Calculated properties

Within HSE06, Ba2ZnPtO6 (#225) is found to have a sizes of the largest moments within atomic spheres (Pt) of 0.72 μB and a sizes of the largest moments within atomic spheres (O) of 0.19 μB. Ba2NiPtO6 (#225) was studied in HSE06, where its sizes of the largest moments within atomic spheres (Ni) equals 1.78 μB, its sizes of the largest moments within atomic spheres (Pt) equals 0.77 μB and its sizes of the largest moments within atomic spheres (O) equals 0.21 μB. Within HSE06, Rb2LiPdBr6 (#166) is found to have a sizes of the largest moments within atomic spheres (Pd) of 0.57 μB. Within HSE06, KBaZnF6 (P312) is found to have a sizes of the largest moments within atomic spheres (Zn) of 0.29 μB and a sizes of the largest moments within atomic spheres (F) of 0.12 μB.